PBEsol predicts that AlRu₄Ta₃ (P4/mmm) has a lowest zone-center optical phonon frequency (negative if imaginary) of 58.10 1/cm.